| compound | space group | system | theory | energy relative to the P3m1 order with 20% unlike pairs [meV/atom] |
|---|---|---|---|---|
| AlGaIn2N4 | P3m1 | P3m1 order with 40% unlike pairs | GGA-PBEsol | 0.663 |